First-principles data

| compound | system | method | remark | result |
|---|---|---|---|---|
| reaction 3 Mo(C6H6)2(g) + 6 SiH2Cl2(g) → Mo3Si(s) + 6 C6H6(g) + SiCl4(g) + 4 SiCl2(g) + 6 H2(g) | - | ωB97M-V with measured sublimation enthalpies and rev-vdW-DF2's formation energy of the solid | this method missed its lab check | reaction enthalpy at 298 K -2.07 eV |
| dissociative electron capture by gaseous TeHCl to give TeH⁻ and atomic chlorine | - | CCSD(T)//ωB97X-D3(BJ) | not checked against measurements | thermochemical threshold energy at 0 K 0.44 eV |
| RhH(PF$_{3}$)$_{2}$* dissociation into RhH(PF$_{3}$)* and PF$_{3}$* on Rh(111) | - | harmonic transition-state theory on optB88-vdW//rev-vdW-DF2 | the same calculation in rev-vdW-DF2 missed its lab check on barriers; a ligand is bound by another atom than usual | log10 of the backward rate constant in s⁻¹ (300 °C, per site at unit coverages) 10.9 |
| Ar + Mn system (two neutral atoms in free space) | lowest electronic state found, relative to the separate atoms | scalar-relativistic ωB97M-V | not checked against measurements | interaction energy (3 Å apart) 0.190 eV; interaction energy (3.25 Å apart) 0.087 eV; interaction energy (3.5 Å apart) 0.032 eV |
| B-tantala | $\mathrm{Mn_{Ta}}$ center, with the pure elements as reservoirs | hybrid DFT (HSE06) | a hybrid suits this metal reservoir poorly; not checked against measurements | formation energy with Fermi level in mid gap 5.63 eV; most stable charge with Fermi level in mid gap -1 e; formation energy with Fermi level at valence band top (charge +2) 5.47 eV; formation energy with Fermi level at valence band top (charge +1) 5.95 eV; formation energy with Fermi level at valence band top (charge 0) 6.82 eV; formation energy with Fermi level at valence band top (charge -1) 8.01 eV |
| the gas-phase dissociative ionization e⁻ + V(OH) → V⁺ + OH + 2 e⁻ | - | r²SCAN-D4//ωB97X-D3(BJ) | not checked against measurements | thermochemical threshold energy at 0 K 11.34 eV |
| zinc-blende SiGe | $\mathrm{Si_{i}}$ center, an ordered alloy, charge -1, spin 1/2, about C1 symmetry, nucleus: Si with 3 Ge at 2.34 to 2.56 Å and 1 Si at 2.46 Å, part of the defect, 2.55 Å from the atom with the most spin | r²SCAN on HSE06 geometries | the state is in doubt; probably depends on the cell's size; the isotropic part lacks core polarization | isotropic ²⁹Si hyperfine coupling a -33.1 MHz; axial ²⁹Si hyperfine coupling b (A∥ = a + 2b) -19.1 MHz |
| AlN(0001), with NH2 on three in four of the top Al atoms and NH3 on the rest | C atom (in C4HF5; bonded to 2 F and C) of reacted hexafluorobutadiene (split into C4HF5 (with H from the slab, on N) and F (with no bond to the surface)), coverage 1.00 per nm² | HSE06 ΔSCF on r²SCAN+rVV10 geometries | its lab check passed, but had no case like this; the slab has an unscreened polarization field; the slab's own field lowers the top's lines by roughly 0.55 eV against the substrate's; other products may be lower | core-level C 1s binding energy (from the vacuum level of the adsorbate-free surface, calibrated to one measured line) 293.43 eV |
| OH-terminated amorphous Al$_{2}$O$_{3}$ (7.2 OH nm⁻²) | reaction Mo(MeCp)(CO)2(NO) → Mo(MeCp)(CO)(NO)* + CO (Mo(MeCp)(CO)2(NO) = dicarbonyl(methylcyclopentadienyl)(nitrosyl)molybdenum), 1.11 nm² cell, gas at 10 Pa | transition-state theory on r²SCAN+rVV10 | this method missed its lab check on sticking probabilities; one patch of a glass that a learned potential made; the slab has a lower form | log10 of the net rate per site in s⁻¹, ignoring competing reactions (150 °C) -4.7; log10 of the net rate per site in s⁻¹, ignoring competing reactions (250 °C) -4.3; log10 of the net rate per site in s⁻¹, ignoring competing reactions (350 °C) -4.0; log10 of the net rate per site in s⁻¹, ignoring competing reactions (450 °C) -3.8 |
| amorphous Si$_{3}$N$_{4}$, surface groups: 4.3 NH$_{2}$/nm² + 4.3 NH/nm² | reaction [C7H5O2]* + HfCl4 → Cl* + [C7H5O2]HfCl3 at a full inhibitor layer of benzoic acid (bound by PhCOOH + NH2* → C7H5O2* + NH3; 4.3 per nm²), less one molecule per cell,, 1.16 nm² cell | r²SCAN+rVV10 | not checked against measurements; its edge-sharing tetrahedra may be unusually reactive; one patch of a glass that a learned potential made; the slab has a lower form | transition-state energy (relative to the separated reactants) 1.30 eV; activation barrier (from the adsorbed state) 1.91 eV; reaction energy (from the separated reactants to the adsorbed products) 0.05 eV; reaction energy (from the separated reactants to the separated products) 0.30 eV |
| amorphous mixed oxide of indium, gallium and zinc in the atomic proportions 5:1:3 | In atom (bonded to 5 O; to 6 O without the defect; 2.99 Å from the defect) at interstitial H (charge -1; as H on metal; nearest metals Zn at 1.6 Å, Zn at 1.7 Å, Zn at 2.9 Å, In at 2.9 Å and Ga at 3.0 Å) | DFT (r2SCAN) | not checked against measurements; a learned potential made the glass; usually not the lowest form at this charge; without the cell's charged background, about 0.2 eV higher per unit of positive charge; with the core hole its sign may differ | initial-state In 1s binding-energy shift (relative to its element's mean in the defect-free film) -0.04 eV; initial-state In 1s binding-energy shift (relative to the same atom without the defect) 0.22 eV |
| amorphous In-Ga-Zn oxide (In:Ga:Zn = 1:3:2) | O atom (bonded to 1 In, 1 Ga and 2 Zn; 3.44 Å from the defect) at an O vacancy (charge 0; the missing O was bonded to 2 Ga and 1 Zn; nearest metals Ga at 1.6 Å, Ga at 1.7 Å, Zn at 1.8 Å, Ga at 3.7 Å and Zn at 3.9 Å) | HSE06 on r²SCAN geometries | such values missed their lab check; a learned potential made the glass | quadrupole coupling C_Q of ¹⁷O -1.79 MHz |
| amorphous In$_{2}$O$_{3}$ | O atom (bonded to 3 In at 2.06 to 2.18 Å), defect-free, quenched sample 3 | DFT (r2SCAN) | such values missed their lab check; a learned potential made the glass | quadrupole coupling C_Q of ¹⁷O 2.90 MHz; field-gradient asymmetry η 0.60 |
| gaseous MoCp2(OMe) | name: bis(cyclopentadienyl)(methoxo)molybdenum | ωB97M-V//ωB97X-D3(BJ) | - | Mo 4d share of the extra electron's orbital in the relaxed anion 74 %; C 2p share of the extra electron's orbital in the relaxed anion 18 %; root-mean-square radius of the extra electron's orbital in the relaxed anion 1.7 Å |
| gaseous trimethoxo(pentamethylcyclopentadienyl)titanium (Ti(C5Me5)(OMe)3) | C atom (bonded to 3 H and C; one of 5 alike), isolated molecule | r²SCAN+rVV10 | - | bond length C-H 1.09 Å; bond length C-C 1.49 Å |
| Mo(100) slab, initially bare, with F surface coverage of 10.1 atoms per square nanometre | 0.79 nm² cell | r²SCAN+rVV10 | r2SCAN+rVV10's magnetism here may be an artefact | mean Bader charge before the modification (surface Mo bonded to 2 F of the added atoms) -0.10 e; mean Bader charge after the modification (surface Mo bonded to 2 F of the added atoms) 0.65 e; mean length of the intact back bonds to Mo before the modification (surface Mo bonded to 2 F of the added atoms) 2.713 Å; mean length of the intact back bonds to Mo after the modification (surface Mo bonded to 2 F of the added atoms) 2.845 Å |
| the reaction SiF2I* → SiF2* + I* on Si-terminated tetragonal MoSi2(112) | - | rev-vdW-DF2 | this method missed its lab check; further bonds break past the saddle | activation barrier from the adsorbed reactant 0.60 eV |
| dissociation of adsorbed CoH(PF$_{3}$)$_{3}$ into adsorbed CoH(PF$_{3}$)$_{2}$ and PF$_{3}$ on the Si-terminated CoSi$_{2}$(111) surface | - | r²SCAN+rVV10//rev-vdW-DF2 | this method puts whole depositions too far uphill | reaction energy (each species adsorbed separately) -1.37 eV |
| gaseous FeO | name: iron monoxide | binary-encounter-Bethe (BEB) theory on Hartree-Fock orbitals with an ωB97M-V threshold | not checked against measurements; its ionization threshold is unsure; Hartree-Fock's electronic state may differ from DFT's | electron-impact ionization rate coefficient (Maxwellian electrons, kT = 2 eV) 2.4e-16 m³/s; electron-impact ionization rate coefficient (Maxwellian electrons, kT = 3 eV) 1.5e-15 m³/s; electron-impact ionization rate coefficient (Maxwellian electrons, kT = 5 eV) 7.7e-15 m³/s; electron-impact ionization rate coefficient (Maxwellian electrons, kT = 10 eV) 3.4e-14 m³/s |
| halite-type Al$_{0.75}$Sc$_{0.25}$N with gadolinium replacing 4.17% of the host cations | stress-free, one quasi-random Al34Sc12Gd2N48 cell | r²SCAN+rVV10 | - | volume per cation site 18.83 Å³ |
| gas-phase reaction AlCl2Br → AlCl2 + Br | - | a collision-limit estimate on ωB97M-V//PBE0-D3(BJ) | not checked against measurements | log10 of an upper bound on the high-pressure rate constant in s⁻¹ (200 °C) -28.6; log10 of an upper bound on the high-pressure rate constant in s⁻¹ (300 °C) -20.8; log10 of an upper bound on the high-pressure rate constant in s⁻¹ (400 °C) -15.2 |
| dissociative electron capture by gaseous CH$_{3}$ to give CH$_{2}$⁻ and atomic hydrogen | - | ωB97M-V//ωB97X-D3(BJ) | not checked against measurements | thermochemical threshold energy at 0 K 4.06 eV |
| Se-doped wurtzite ZnO (4.17% anion substitution) | stress-free, Zn48O46Se2 cell | hybrid DFT (HSE06) | the same calculation in r2SCAN+rVV10 missed its lab check | optical permittivity perpendicular to c 3.89; optical permittivity along c 4.00 |
| otherwise bromine-terminated Si(001) 2x1 surface | reaction SiHCl3(g) → SiHCl2* + Cl* (dissociative adsorption) at the two atoms of one dimer (bare Si and bare Si), 2.36 nm² cell | r²SCAN+rVV10 | - | zero-point correction to the activation barrier (from the adsorbed state) -0.01 eV; zero-point correction to the transition-state energy (relative to the separated reactants) 0.01 eV; zero-point correction to the adsorption energy before reaction 0.02 eV; zero-point correction to the reaction energy (from the separated reactants to the product) 0.04 eV |